DFT results

1. Zn2SnO4 [P4122], As on O's site, on the 8d site with 3 Zn + 1 Sn neighbours at a mean 2.04 Å: hybrid DFT (HSE06) distance from the As atom to its nearest neighbour, O (charge +2) 1.88 Å, displacement of the As atom from the lattice site (charge +2) 0.71 Å, distance from the As atom to its nearest neighbour, O (charge +1) 1.96 Å, displacement of the As atom from the lattice site (charge +1) 0.65 Å, distance from the As atom to its nearest neighbour, Zn (charge 0) 2.31 Å, displacement of the As atom from the lattice site (charge 0) 0.39 Å
2. the reaction CHCF2* → CCF2* + H* on Rh(100): harmonic transition-state theory on RPBE//rev-vdW-DF2 log10 of the forward rate constant in s⁻¹ (200 °C) 10.8, log10 of the forward rate constant in s⁻¹ (300 °C) 11.3, log10 of the forward rate constant in s⁻¹ (400 °C) 11.6, log10 of the backward rate constant in s⁻¹ (300 °C, per site at unit coverages) 6.0
3. clean Si(001)-2×1, gain peak (mostly the antisymmetric deformation of CH3 bonded to Ge) in the infrared difference spectrum (after less before, reacting groups only, field normal to the surface, 20 cm-1 line width) of the step GeH3CH3(g) → GeH2CH3* + H* (at the two atoms of one dimer (bare Si and bare Si)), 2.4 nm² cell: r²SCAN+rVV10 (remark: not checked against measurements; the product may have lower forms) infrared intensity gained (per cell, as that of one line of the same height) 4.2 km/mol
4. 4H-SiC [P6_3mc], substitutional vanadium on the Si site next to substitutional Cl on the C site, 4H polytype, charge -1, spin 3/2, on the hexagonal site of C and the hexagonal site of Si, about Cs symmetry, nucleus: C with 4 Si at 1.87 to 1.90 Å, 3.3 Å from the atom with the most spin, mean of 2 alike: hybrid DFT (HSE06) principal ¹³C hyperfine value (smallest in size) 4.46 MHz, principal ¹³C hyperfine value (middle in size) 4.50 MHz, principal ¹³C hyperfine value (largest in size) 7.70 MHz, core-polarization part of the isotropic ¹³C hyperfine coupling -0.47 MHz
5. amorphous In-Ga-Zn oxide (In:Ga:Zn = 4:1:1), Zn atom (bonded to 4 O; 3.20 Å from the defect) at interstitial H (charge +1; as a hydroxyl; nearest metals Ga at 2.3 Å, Ga at 2.6 Å, In at 2.7 Å, Zn at 3.2 Å and In at 3.2 Å): LAK on r²SCAN geometries (remark: such values missed their lab check; a learned potential made the glass; the sign means little, as η is near 1) quadrupole coupling C_Q of ⁶⁷Zn -17.3 MHz
6. near-interface N_O plus H in an a-Al2O3/a-InGaZn4O7 stack, distance from interface 1 into the amorphous InGaZn4O7: 2.2 Å: hybrid DFT (HSE06) (remark: one site in one model; shallow levels aren't counted; the passivant doesn't stay bonded at the defect; includes a wider rearrangement of the stack; a more oxidized form may be more stable; its depth differs with its charge) stable charge with the Fermi level at the VBM of amorphous InGaZn4O7 6 e, stable charge with the Fermi level at the CBM of amorphous InGaZn4O7 0.00 e
7. bare (001)-oriented monoclinic HfO2 surface, ordered monolayer of the carboxylic acid C12H25NO2 (R-COOH → RCOO* + H*, R = 11-aminoundecyl, H* on a surface anion): optB88-vdW on rev-vdW-DF2 geometries (remark: not checked against measurements; the surface may rebuild to a lower form; a small difference, which magnifies errors; at one density or more, includes a rearrangement of the surface) reaction energy per added molecule (on going from 2.53 to 3.79 per nm², negative if favourable) -3.8 eV
8. wurtzite ZnO [P63mc], Co on Zn's site, net spin 4 μB at charge +1 and 3 μB at charge 0: HISS mass-weighted displacement ΔQ between the charge states (+1/0) 1.36 amu^½ Å, largest displacement of an atom between the charge states (+1/0) 0.12 Å
9. splitting of surface-bound Si3H8 into adsorbed SiH3SiHSiH3 and one hydrogen adatom on the silicon-terminated (112) face of tetragonal MoSi2 precovered with 14.5 fluorine atoms per square nanometer, simulation cell of 1.24 nm² in the surface plane: harmonic transition-state theory on rev-vdW-DF2 (remark: this method missed its lab check on clean surfaces' barriers; the surface itself rearranges; the layer rearranges into a lower form than its reference; the layer has a lower arrangement that the search missed; counts from the reactant's rearranged layer; may include a further rebuilding of the surface) log10 of the forward rate constant in s⁻¹ (200 °C) -1.1, log10 of the forward rate constant in s⁻¹ (300 °C) 1.2, log10 of the forward rate constant in s⁻¹ (400 °C) 2.8
10. zircon (ZrSiO4), substitutional P on the Si site, net spin moment: 1 μB for charge -2, 0 μB for charge -3, metastable defect configuration for charge -3: DFT (r2SCAN) (remark: one charge is never the lowest (negative U); one charge would lose its carrier to a band; this method missed its lab check) transition level above valence band (-2/-3) 5.34 eV, transition level below conduction band (-2/-3) -0.11 eV
11. non-crystalline SiOₓ of composition x = 1.75 (Si40O70 cell), reaction Si-O + HBr → Si-Br + H-O of one molecule with one Si-O bond, single site selected for low E_TS, d(Si–O) = 1.63 Å, θ(Si–O–Si) = 129°, attacked Si bonded to 3 O + 1 Si, leaving O to 2 Si: rev-vdW-DF2 on r²SCAN+rVV10 geometries (remark: the same calculation in r2SCAN+rVV10 missed its lab check on reaction energies; the glass is a bond-switching model) reaction energy (from the free gas and the empty glass, negative if favourable) 0.14 eV
12. H_i defect in amorphous In-Sn oxide, cation ratio In:Sn = 9:1, structure 1, 153 atoms per cell: HSE06 (relaxed in HSE06) (remark: a learned potential made the glass; the activation energy is too high, to judge by measurements on In-Ga-Zn oxides) long-range migration barrier from the deepest site (charge +1) 1.42 eV
13. a shorted capacitor of wurtzite Al0.67Sc0.33N (0001) on Pt(111) and under Hf-ended HfN(111), 8 cation planes thick, ordered alloy with zigzag chains of the rarer cation, fcc Pt and rock-salt HfN strained to fit the film, abrupt single-domain model: RPBE on r²SCAN+rVV10 geometries (remark: not checked against measurements) energy difference between the polarities (polarized up minus down) 2.50 J/m²
14. fragmentation of surface-bound SiH3N(CH3)2 into N(CH3)2 and SiH3 adsorbates on NiSi(010) (Ni and Si in the terminating layer, unit cell edges b < a < c): rev-vdW-DF2 (remark: this method missed its lab check) activation barrier from the adsorbed reactant 0.44 eV, energy of the transition state relative to the gas-phase reactant -1.27 eV
15. pre-reactive complex for the protonolysis reaction MoO2Br2 + CH3SH → MoO2(CH3S)Br + HBr in the gas phase, calculated as a singlet: PBE0-D3(BJ)//ωB97X-D3(BJ) (remark: not checked against measurements) enthalpy at 298 K relative to the separated reactants -35.8 kJ/mol
16. wurtzite AlN, substitutional Mo on the Al site, net spin moment: 3 μB for charge 0, 4 μB for charge -1, metastable defect configuration for charge 0: r²SCAN + one-dimensional multiphonon theory with HSE06 coupling (remark: the carrier changes its orbital on the way; such values missed their lab check badly, and real capture can be far faster) direct multiphonon capture cross-section at 300 K (electron capture at charge 0) 9.3e-16 cm²
17. aqueous-phase [Ru(H2PO4)3(H2O)3], octahedral, doublet, ligand bound by 3 phosphoryl O, protonated at phosphoryl O ×6; ligand, in any protonation state: phosphate: ωB97M-V/SMD//B3LYP-D4 with no outer waters HOMO energy -9.322 eV, LUMO energy (may be a diffuse state) -0.970 eV, continuum solvation energy -275.6 kJ/mol, dipole moment 22.06 D
18. amorphous In-Zn oxide (In:Zn = 1:5), In atom (bonded to 6 O at 2.09 to 2.44 Å), defect-free, quenched sample 6: HSE06 on r²SCAN geometries (remark: such values missed their lab check, which had only other elements; a learned potential made the glass) quadrupole coupling C_Q of ¹¹⁵In 163 MHz
19. clean (100)-oriented TiN surface, surface Ti atom (bonded to 5 N, and to N of the adsorbate; 0.1 Å below the adsorbate-free surface's top heavy atom) beside intact adsorbed SiH3(NMe2), adsorbate coverage of 0.86 per nm²: PBEsol ΔSCF on r²SCAN+rVV10 geometries (remark: its lab check passed, but had no case like this) core-level Ti 2p3/2 binding-energy shift (relative to the substrate's own line) 0.01 eV
20. bixbyite In2O3, substitutional Si on the In site next to substitutional Mg on the In site, charge 0, C1 symmetry, atom: the defect's Mg, with 5 O as neighbours: DFT (r2SCAN) (remark: the structure may be metastable in r2SCAN; further local modes may be missing) single-atom (Einstein) wavenumber (stiffest axis, with all other atoms held) 339 cm-1, single-atom (Einstein) wavenumber (middle axis, with all other atoms held) 298 cm-1, single-atom (Einstein) wavenumber (softest axis, with all other atoms held) 254 cm-1
21. OH-terminated m-ZrO2(001) (7.5 bridging OH nm⁻²), O atom (in C7H12HfNO; bonded to H and Hf, and to Zr of the surface) of the adsorbed product of the step O-Hf(C5H5)(NMe2)2* + H2O → O-Hf(C5H5)(NMe2)(OH)* + HNMe2 (earlier: HfCp(NMe2)3 binds at O-H and loses NMe2 as HNMe2), adsorbate coverage of 0.93 per nm²: r²SCAN ΔSCF on r²SCAN+rVV10 geometries (remark: its lab check passed, but had no case like this; the product may have lower forms) core-level O 1s binding energy (from the vacuum level of the adsorbate-free surface, calibrated to one measured line) 536.81 eV, core-level O 1s binding-energy shift (relative to the substrate's own line) 1.79 eV, initial-state part of the O 1s shift (relative to the substrate's own line) 0.64 eV, final-state (screening) part of the O 1s shift (relative to the substrate's own line) 1.15 eV
22. NH adsorbed on Al/Co-terminated CoAl(110) precovered with 6.6 Al(CH3) per nm², 0.91 nm² cell: r²SCAN+rVV10//rev-vdW-DF2 (remark: the same calculation in rev-vdW-DF2 missed its lab check on clean surfaces; an adsorbed state may be short-lived; the slab's lower magnetic state isn't used) formation energy (against NH3(g) and H2(g)) 0.04 eV, change in adsorption energy from the clean surface (positive if weaker) 0.57 eV
23. amorphous indium zinc oxide with an atomic In:Zn ratio of 2:1, In atom (bonded to 5 O; to 6 O without the defect; 2.93 Å from the defect) at an O vacancy (charge 0; the missing O was bonded to 3 In and 1 Zn; nearest metals In at 1.6 Å, Zn at 1.8 Å, In at 2.0 Å, In at 2.9 Å and In at 3.7 Å): DFT (r2SCAN) (remark: such values missed their lab check, which had only other elements; a learned potential made the glass; includes a lasting rearrangement of the glass) quadrupole coupling C_Q of ¹¹⁵In 305 MHz, field-gradient asymmetry η 0.43
24. amorphous indium zinc oxide with an atomic In:Zn ratio of 1:3, O atom (neighbours Zn at 1.84 Å (which has 3 O), Zn at 1.94 Å (4 O), Zn at 1.96 Å (4 O), Zn at 2.24 Å (4 O); 3.4 Å from the defect) at an O vacancy holding one H (charge +1; as H on metal; the missing O was bonded to 4 Zn; nearest metals Zn at 1.9 Å, Zn at 2.0 Å, Zn at 2.1 Å, Zn at 2.7 Å and Zn at 3.4 Å): LAK on r²SCAN geometries (remark: such values missed their lab check; a learned potential made the glass) quadrupole coupling C_Q of ¹⁷O 2.87 MHz, field-gradient asymmetry η 0.39